DFT results

With r2SCAN ΔSCF, we obtain for an O dopant on an As site in zincblende AlAs [#216] (charge +1, atom: Al with 1 O at 1.93 Å and 3 As at 2.45 to 2.52 Å, 1.9 Å from the defect) (remark: such values missed their lab check, which had only other elements) a core-level Al 2p binding-energy shift (relative to the perfect crystal) of 1.21 eV, an initial-state part of the Al 2p shift (relative to the perfect crystal) of 1.06 eV and a final-state (screening) part of the Al 2p shift (relative to the perfect crystal) of 0.15 eV.
Calculations on a Si–O defect pair (Si_Al–Oᵢ) in alpha-Al₂O₃ (charge +1, atom: Al with 6 O at 1.83 to 2.25 Å, 2.9 Å from the defect) with HSE06 ΔSCF on r2SCAN geometries (remark: such values missed their lab check, which had only other elements) yield a core-level Al 2p binding-energy shift (relative to the perfect crystal) of 0.58 eV.
Calculations on an Al–Al defect pair (Al_Hf–Al_Zr) in HfZrO₄ [#7] (polar orthorhombic phase, Hf and Zr in alternate (001) planes, charge -2, atom: Al with 6 O at 1.88 to 2.16 Å, part of the defect) with HSE06 ΔSCF on r2SCAN geometries (remark: such values missed their lab check, which had only other elements) yield a core-level Al 2p binding-energy shift (relative to Al on Hf's site at charge -1) of -0.44 eV.
Calculations on an O–vacancy defect pair (O_N–V_N) in wurtzite AlN [#186] (charge -2, atom: Al with 2 N at 2.09 to 2.11 Å, 3 Al at 2.53 to 2.54 Å and 1 O at 2.59 Å, 1.3 Å from the defect) with r2SCAN ΔSCF (remark: such values missed their lab check, which had only other elements) yield a core-level Al 2p binding-energy shift (relative to the perfect crystal) of -2.62 eV, an initial-state part of the Al 2p shift (relative to the perfect crystal) of -1.73 eV and a final-state (screening) part of the Al 2p shift (relative to the perfect crystal) of -0.89 eV.